Calculated properties

crystal, space group, case, experimental value, method, remark, result
lone Pt adatom at a square-microfaceted A step on Ir(111), -, -, -, transition-state theory on PBEsol with r²SCAN+rVV10's prefactor, the same calculation in r2SCAN+rVV10 missed its lab check on barriers, per-path rate constant for interlayer hopping down the step at 25 °C 400000 s⁻¹; per-path rate constant for interlayer hopping down the step at 100 °C 8.4e+06 s⁻¹; per-path rate constant for interlayer hopping down the step at 250 °C 2.7e+08 s⁻¹; per-path rate constant for interlayer hopping down the step at 400 °C 1.9e+09 s⁻¹
gaseous Ge(OEt)2, -, name: diethoxogermanium, -, binary-encounter-Bethe (BEB) theory on Hartree-Fock orbitals with an ωB97M-V threshold, this method missed its lab check, maximum total electron ionization cross section σ_max 16.6 Å²
(110) surface of CuCl, -, "ligand transfer Cl* + Hacnac → acnac* + HCl (acnac = 4-iminopent-2-en-2-olate), which hands acnac to a top Cu atom (originally bonded to 3 Cl), 1.60 nm² cell", -, HSE06-D3(BJ)//r²SCAN+rVV10, "r2SCAN+rVV10 missed its lab check on barriers; no saddle was found; other bonds change too; the product has a lower form; the whole slab distorted, so it may not be the real surface", Ea from the adsorbed state 2.71 eV
non-crystalline In-Ga oxide of metal composition In:Ga = 1:2, -, "Ga atom (with a share of the trapped electrons; neighbours O at 1.82, 1.98 and 1.99 Å; nearest metal Ga at 2.42 Å; 1.44 Å from the defect) at an O vacancy (charge 0; the missing O was bonded to 3 Ga; nearest metals Ga at 1.4 Å, Ga at 1.6 Å, Ga at 2.3 Å, In at 3.2 Å and In at 3.7 Å)", -, r²SCAN ΔSCF, not checked against measurements; a learned potential made the glass; includes a lasting rearrangement of the glass, core-electron binding energy shift ΔCEBE of Ga 2p from the Ga mean in the defect-free film -0.60 eV
the reaction SiBr2Cl2* → SiBr2Cl* + Cl* on Si-terminated ZrSi2(021) (axes c < a < b), -, -, -, optB88-vdW//rev-vdW-DF2, not checked against measurements, energy of reaction with all species adsorbed separately -1.64 eV
fluorinated rutile SnO2(110) (9.3 F/nm²), -, "reaction Sn(OiPr)4* → Sn vacancy + Sn(OiPr)4(g) at a top Sn atom (originally bonded to 5 O and 1 F), 1.29 nm² cell", -, rev-vdW-DF2//r²SCAN+rVV10, not checked against measurements; a state may be metastable; crowded by its periodic images; sensitive to the slab's thickness, energy to desorb the etch product 2.48 eV
Si-Si bond cleavage in Si(OH)3-SiH2PH2 by OH⁻ in aqueous solution (P-doped Si cluster model), -, "3 further explicit waters, etchant at 1 mol/L, associative path", -, DLPNO-CCSD(T)/CBS//B3LYP-D4 plus ωB97M-V/SMD solvation, this method missed its lab check; the change with temperature is unreliable, lg(k/s⁻¹) per bond from Eyring theory at 80 °C and c(etchant) = 1 mol/L 4.0
the reaction Ta(HN(CH3)2)(N(CH3)2)4(NH2)* → Ta(N(CH3)2)4(NH2)* + HN(CH3)2* on N-terminated ε-TaN(10-11), -, -, -, rev-vdW-DF2, this method puts whole depositions too far uphill, energy of reaction with all species adsorbed separately -2.76 eV
α-cristobalite SiO2(101) surface with 4.9 NH2 groups per nm², -, "etch step (*O)2Si(OH)2 + H2O(g) → (*O)Si(OH)3 + *OH (H2O breaking the Si-O back bond, with a neighbouring group of the surface as the proton's relay; once the site has reacted with 1 H2O), 1.63 nm² cell", -, HSE06-D3(BJ)//r²SCAN+rVV10, "the surface is metastable, as it has a lower form", "calculated HOMO–LUMO gap of the thin slab before the step, including surface states 6.26 eV; slab HOMO energy vs. vacuum before the reaction step -7.06 eV; E_LUMO − E_vac of the slab before reaction -0.81 eV; calculated HOMO–LUMO gap of the thin slab with the reaction products adsorbed, including surface states 6.29 eV"
gas-phase reaction Ru(C2H5)Cp(CO)2 + SiCl(OSiH3)3 → RuCpCl(CO)2 + Si(OSiH3)3(CH2CH3), -, second reactant: a molecular model of a chloride; surface modeled: silica, -, transition-state theory with Eckart tunneling on r²SCAN-D4//ωB97X-D3(BJ), not checked against measurements, log10 k_HPL at 100 °C (k in cm³/molecule/s) -41.7; log10 k_HPL at 200 °C (k in cm³/molecule/s) -36.6; log10 k_HPL at 300 °C (k in cm³/molecule/s) -33.2; log10 k_HPL at 400 °C (k in cm³/molecule/s) -30.8
bare monoclinic HfO2(001), -, "O atom (bonded to C, and to Hf of the surface) of intact adsorbed CO2, coverage 0.95 per nm²", -, r²SCAN on r²SCAN+rVV10 geometries, "the surface is metastable, as it has a lower form", ground-state q_Bader(O) -1.23 e; Bader charge of O with the core hole (hole charge included) -0.70 e; extra electrons in the adsorbate's Bader volumes with the core hole relative to the ground state (overestimate of charge transfer) 0.37
the aqueous cleavage of the Ti-O bond of Ti(OH)3-OTi(OH)3 (a cluster model of TiO2) by HF2⁻, -, "4 further explicit waters, etchant at 1 mol/L, a path on which the metal first binds the new group", -, PBE0-D3(BJ)/SMD//B3LYP-D4, "this method missed its lab check; includes the metal's uptake of water; the metal may hold too few waters; forms with a further bridge, which can be much lower, were left out", "ΔGRC relative to isolated reactants (T = 25 °C) 9.2 kJ/mol; free energy of the Ti–F bond-forming transition state TS1 relative to the isolated reactants at 25 °C 4.6 kJ/mol; ΔG(INT1) at 25 °C relative to separated reactants (scissile bond intact, incoming non-water ligand coordinated to the metal) -25.5 kJ/mol; Gibbs free energy of TS2 (Ti–F bond formation) relative to the separated reactants at 25 °C -2.0 kJ/mol; second-intermediate free energy referenced to the free reactants (bond not yet broken, entering group other than water bonded to the metal, 25 °C) -46.5 kJ/mol; Gibbs free energy change from the isolated reactants to transition state 3 (titanium–oxygen bond scission) at 25 °C 1.8 kJ/mol"
gaseous SiFCl2Br, -, name: bromodichlorofluorosilane, -, G0W0@ωB97X-D3(BJ)//ωB97X-D3(BJ), -, "binding energy of occupied level 7 counted down from the HOMO, degenerate levels counted once 16.9 eV; binding energy of occupied level 8 counted down from the HOMO, degenerate levels counted once 16.9 eV; binding energy of occupied level 9 counted down from the HOMO, degenerate levels counted once 19.4 eV"
polar orthorhombic (Pca21) Hf0.5Zr0.5O2 with Zn on 3.12% of the cation sites and compensating vacancies on 1.56% of the O sites, -, "(001) film at 0% biaxial strain, one quasi-random Zr16Hf15ZnO63 cell, uniform polarization reversal with oxygen crossing the cation planes, through Pbcm", -, r²SCAN+rVV10, not checked against measurements, "barrier height for polarization switching 143.5 meV per formula unit; end-point energy difference of the switching path (final minus initial) at fixed dopant arrangement 0.8 meV per formula unit; spontaneous polarisation along c, taken as half the switched charge 66.5 μC/cm2"
the reaction SiH3N(CH3)2* → SiH2N(CH3)2* + H* on Si-terminated PtSi(011) (axes b < a < c) precovered with 15.8 Si per nm², -, 1.58 nm² cell, -, rev-vdW-DF2, this method missed its lab check on clean surfaces' barriers; the surface itself rearranges; the search may have missed a lower arrangement of the layer, activation barrier relative to the adsorbed reactant 0.74 eV; transition-state energy referenced to the vapour-phase reactant -0.28 eV
β-Ga2O3, C2/m, "Si(Ga)-Ca(Ga) associate, charge +1, spin 1/2, on the Ga site with 4 O at a mean 1.84 Å and the Ga site with 6 O at a mean 2.00 Å, about C1 symmetry, nucleus: Ga with 4 O at 1.81 to 1.91 Å, 1.91 Å from the atom with the most spin", -, DFT-HSE06, the isotropic part lacks core polarization, ⁶⁹Ga isotropic hyperfine coupling -74.2 MHz; ⁶⁹Ga anisotropic hyperfine parameter b (A∥ = a + 2b) 1.85 MHz
GaAs, -, "N(As)-Mg(Ga) associate, charge -1, atom: Mg with 1 N at 2.12 Å and 3 As at 2.62 Å, part of the defect", -, DFT-r2SCAN, -, Mg Bader charge q (ground state) 1.57 e
Co, Fm-3m, "[11-2]-oriented open step edge on the (111) face, unreconstructed, one layer high, from the vicinal (354) surface with terraces 9.8 Å wide", -, r²SCAN+rVV10 on rescaled PBEsol geometries, such dipoles came out smaller than the few measured ones, dipole moment per step-edge period μ_step (positive for a work function decrease) 0.397 D
(3 0 1)-oriented W surface, Im-3m, "unreconstructed, vicinal to (100)", "W (bcc, Im-3m): work function = 4.55 eV (apparent work function, thermionic emission)", r²SCAN+rVV10 on rescaled PBEsol geometries, not checked against measurements, workfunction 4.19 eV
a shorted capacitor of wurtzite Al0.67Sc0.33N (0001) between W(110) electrodes, -, "8 cation planes thick, ordered alloy with zigzag chains of the rarer cation, bcc W strained to fit the film, abrupt single-domain model, with 2/3 N added for each outermost cation at its top interface, polarized away from the top interface", -, RPBE on r²SCAN+rVV10 geometries, the same calculation in HSE06 missed its lab check; an electrode reconstructed, electron Schottky barrier height with polarization pointing away from the interface 1.71 eV; Φn (P pointing toward the interface) 1.27 eV; p-type Schottky barrier with polarisation pointing away from the interface 1.20 eV; EF − EV at the interface that the polarisation points towards 1.64 eV
one Ga atom on a free-standing trigonal-prismatic (1H) MoTe2 monolayer missing one Te atom from its upper face, -, "where it lands from above, in a periodic sheet of 62 atoms", -, r²SCAN+rVV10, -, HOMO energy relative to the vacuum level on the atom's side -5.01 eV; LUMO energy relative to the vacuum level on the atom's side -4.57 eV
protonolysis channel of the gas-phase WCl5 + CH3C(O)OH reaction leading to W(CH3C(O)O)Cl4 + HCl, -, -, -, PW6B95-D3(BJ)//ωB97X-D3(BJ), "the same calculation in ωB97M-V missed its lab check on activation energies; part of the path wasn't followed, so the barrier may be higher; strong spin-orbit coupling is left out", enthalpy barrier at 298 K with respect to the free reactants on the doublet potential energy surface -3.9 kJ/mol
CH3CH(CH3)OH* → CH3C(CH3)OH* + H* on Mo(110) precovered with 1.8 CH2CHCHCH2/nm², -, 1.12 nm² cell, -, harmonic transition-state theory on r²SCAN+rVV10//rev-vdW-DF2, "the same calculation in rev-vdW-DF2 missed its lab check on clean surfaces' barriers; the layer has a lower arrangement that the search missed; may be too fast, as any rise to the separated fragments isn't counted", log10 k_fwd (s⁻¹) at 200 °C 3.6; log10 k_fwd (s⁻¹) at 300 °C 5.2; log10 k_fwd (s⁻¹) at 400 °C 6.3
N on O's site near the interface of amorphous Al2O3 on amorphous InGa3Zn2O8, -, "0.2 Å into the amorphous InGa3Zn2O8 from interface 1, at a site bonded to 1 Al + 1 Ga + 1 Zn", -, DFT-HSE06, one site in one model; a nearby site is lower; a lower state of another sort isn't counted; includes a wider rearrangement of the stack; not converged with the cell's size; an unsure charge correction; its depth differs with its charge; this method missed its lab check, effective Hubbard correlation energy U of the defect at charge +4 0.84 eV
"SiMe3Cl adsorbed on Si(100)-(2×1), with one Br on each dimer atom", -, "coverage 0.85 per nm², intact", -, r²SCAN+rVV10, -, minimum nonbonded Cl(ads)···Br(surf) distance 3.54 Å
diffusion of the pair of substitutional Cu and a vacancy on Si sites along the (110) twin boundary in MnP-type NiSi, -, -, -, DFT-PBEsol, not checked against measurements, segregation energy of the defect from the NiSi lattice interior (negative = trapped at the boundary) -1.41 eV
amorphous As2Se3, -, "reaction Se-Se + H2 → Se-H + H-Se of one molecule with one Se-Se bond, at one 2.36 Å bond picked as typical, with the attacked Se bonded to 1 Se and 1 As, and the leaving Se to 1 Se and 1 As at an angle of 97° to the bond, before the molecule comes", -, r²SCAN+rVV10, a learned potential made the glass, Bader charge on the attacked Se atom -0.17 e; Bader charge q(Se) of the leaving atom -0.19 e
wurtzite GaN, P63mc, "interstitial Ni, charge 0, atom: Ga with 3 N at 1.87 to 2.27 Å and 1 Ni at 2.08 Å, 2.1 Å from the defect", -, HSE06 ΔSCF on r²SCAN geometries, "such values missed their lab check, which had only other elements", change in gallium 2p binding energy from its perfect-crystal value 0.07 eV
TiSi, Pnma, "vanadium interstitial migration, axes b < c < a", -, DFT-r2SCAN, not checked against measurements, "migration energy along [010] 0.48 eV; 3D migration barrier 0.69 eV; transition-state solution energy of V, highest saddle, vs. elemental bulk V 5.03 eV"
hexagonal BN, -, "C(B)-Al(B) associate, at the measured lattice, charge 0, spin 1/2, about C1 symmetry, nucleus: B with 3 N at 1.42 to 1.48 Å, 2.49 Å from the atom with the most spin", -, DFT-HSE06, in a test radical the isotropic part was over 25% off the all-electron value, principal ¹¹B hyperfine coupling constant of smallest magnitude 1.47 MHz; principal ¹¹B hyperfine coupling constant with the second-largest absolute value 3.56 MHz; ¹¹B hyperfine tensor eigenvalue of largest magnitude 13.0 MHz; core polarisation term of the ¹¹B isotropic HFCC -5.49 MHz
oxygen adatom layer on the RuAl(110) surface exposing both aluminum and ruthenium, -, 1.01 nm² cell, -, optB88-vdW//rev-vdW-DF2, "not checked against measurements; the surface itself rearranges; lies above a mixture of thinner and denser layers in rev-vdW-DF2; may be far too high, as forms that rebuild the surface were set aside", "E_form per adsorbate (mean, 13.8 nm⁻², O2(g) reference) -3.11 eV"
non-crystalline Ga-Zn oxide of metal composition Ga:Zn = 1:2, -, "Ga atom (bonded to 4 O; 2.96 Å from the defect) at interstitial H (charge -1; as a hydroxyl; nearest metals Zn at 2.5 Å, Ga at 2.5 Å, Zn at 2.6 Å, Ga at 2.7 Å and Zn at 2.8 Å)", -, HSE06 on r²SCAN geometries, "such values missed their lab check; a learned potential made the glass; it may ionize in a larger cell; metals trap two of the electrons, and in HSE06 such forms are almost never as stable as charge +1", ⁷¹Ga quadrupolar coupling constant C_Q 7.7 MHz